Simulation summary

C12H11IN2O in P-1 was studied in r²SCAN+rVV10, where its effective mass of electrons at an angle of 6° to the crystallographic c axis equals 4.2 m_e, its electron effective mass along an axis tilted 19 degrees from [1−10] equals 10 m_e and its electron effective mass at 27° from the a axis equals 25 m_e.

Within r²SCAN, Y16Mg3Ni4Al in R3m is found to have an Y 4d projected DOS at the Fermi level (states/eV per Y atom) of 1.10, a Ni 3d projected DOS at the Fermi level (states/eV per Ni atom) of 0.33 and an Al 3p projected DOS at the Fermi level (states/eV per Al atom) of 0.59.

LiAgI2 in P3m1 was studied in HSE, where its computed band gap E_g equals 3.35 eV.

Within r²SCAN+rVV10, Tl3NdSb2Se6 in C2/m is found to have a hole eff. mass (14° from a) of 0.78 m_e, a hole effective mass along [010] of 0.98 m_e and a hole effective mass at 14 degrees from the direction perpendicular to the ab plane of 1.9 m_e.

RbNaVTe3 in Cmcm was studied in r²SCAN+rVV10, where its occupation n_5p per Te atom equals 4.8 and its occupied Te 5p band centre relative to the VBM equals -1.99 eV.

Cs2HgPu3O12 in C2/m was studied in r²SCAN, where its density of states effective mass for electrons equals 5.4 m_e, its effective density of states in the conduction band at 300 K equals 3.2e+20 per cm³, its gap to the next-higher conduction band in the same spin channel equals 0.09 eV, its energy separation to the opposite-spin conduction band minimum equals 0.14 eV, its hole mass equals 4.5 m_e and its hole density-of-states effective mass equals 2.7 m_e.

Co5Pt2 in C2/m was studied in r²SCAN, where its elastic stiffness constant C11 equals 319 GPa, its elastic stiffness constant C12 equals 199 GPa, its elastic stiffness constant C13 equals 141 GPa, its elastic stiffness constant C22 equals 260 GPa, its elastic stiffness constant C23 equals 182 GPa and its elastic stiffness constant C33 equals 343 GPa.

Within r²SCAN, YHf2Co9 in R-3m is found to have a mean net atomic charge of Y from Bader analysis of 1.64 e, a mean net atomic charge of Hf from Bader analysis of 1.46 e and a mean net atomic charge of Co from Bader analysis of -0.51 e.

MgZn6V12O24 in P1 was studied in r²SCAN+U, where its energy above the hull (EAH) equals 68 meV atom⁻¹ and its theoretical density equals 5.19 g/cm³.

metascolecite (CaAl2Si3O10·2H2O) was studied in r²SCAN, where its ΔH_f equals -2.61 eV atom⁻¹.

Na2FeH2F8 in C2/m was studied in r²SCAN+U, where its net magnetic moment μ equals 0.31 μB per atom.

Ta3W2Cr in Cmmm was studied in r²SCAN, where its (ρλ)_max (worst transport axis) equals 15.5 ×10⁻¹⁶ Ω m².

Within r²SCAN, La3IrIn in Cmmm is found to have an interband contribution to ε_2 at 3 eV of 13 and an interband contribution to ε_2 at 5 eV of 8.3.

Within r²SCAN, SrPd4Al8 in I4/mmm is found to have a σ_abs/V for a small spherical nanoparticle in water at λ = 400–700 nm of 15 μm²/μm³ and a σ_abs/V for a small spherical nanoparticle in water at λ = 700–1350 nm of 5.0 μm²/μm³.

Within r²SCAN+rVV10, C10H13CuN3O7 in P-1 is found to have a ΔH_f of -0.52 eV atom⁻¹.

Within r²SCAN, Sr3Pd4Al2 in C2/m is found to have a σ_abs/V for a small spherical nanoparticle in water at λ = 400–700 nm of 34 μm²/μm³ and a σ_abs/V for a small spherical nanoparticle in water at λ = 700–1350 nm of 5.0 μm²/μm³.